First-principles data

According to r2SCAN, CaRuSb2 (space group P4/nmm) has a reflectance at 450 nm of 49 %, a reflectance at 550 nm of 52 %, a reflectance at 633 nm of 55 % and a reflectance at 650 nm of 57 %.

According to r2SCAN, orthorhombic La<sub>3</sub>IrSi<sub>2</sub> (space group Pnma, orthorhombic) has a volume per atom of 26.2 Å^3/atom.

According to r²SCAN+rVV10, rhombohedral Cs<sub>3</sub>K<sub>3</sub>GeI<sub>8</sub> (space group R-3m, rhombohedral) has a 5p-projected electron count per Cs site in the occupied bands of 6.0, a mean energy of the filled cesium 5p states measured from the valence band edge of -7.56 eV, a 3p-projected electron count per K site in the occupied bands of 6.0, a mean energy of the filled potassium 3p states measured from the valence band edge of -12.82 eV, a 4s-projected electron count per Ge site in the occupied bands of 2.0 and a mean energy of the filled germanium 4s states measured from the valence band edge of -6.07 eV.

According to r2SCAN, orthorhombic Na<sub>3</sub>Am<sub>2</sub>(BO<sub>3</sub>)<sub>3</sub> (space group Amm2, orthorhombic) has a formation energy of -2.68 eV per atom.

According to r2SCAN, rhombohedral Na<sub>6</sub>AlF<sub>12</sub> (space group R-3, rhombohedral) has an ab-plane effective electron mass of 4.3 m_0 and an electron effective mass along the c axis of 3.0 m_0.

According to r²SCAN shifted to the HSE06 gap, monoclinic SrTiOsO<sub>6</sub> (space group C2, monoclinic) has a long-wavelength refractive index of 2.23, an electronic dielectric constant of 4.98, a real refractive index (589 nm) of 2.25, a long-wavelength birefringence of 0.244, a birefringence value (Δn) at λ = 589 nm of 0.293 and a direct absorption edge (α = 1 μm⁻¹) of 1.82 eV.

At the r2SCAN level, monoclinic Bi<sub>5</sub>Ga<sub>2</sub>O<sub>12</sub> (space group C2/m, monoclinic) shows a g(E<sub>F</sub>) of 0.33 per eV per atom.

According to r2SCAN, Sr2Ac3PaN6 (space group C2/m) has a volume per atom of 19.2 Å^3/atom.